formula; space group; method; resistivity at 300 K of a square wire 8 nm wide [μΩ cm]
YAl2Ge2; P-3m1; DFT-PBEsol; 21.2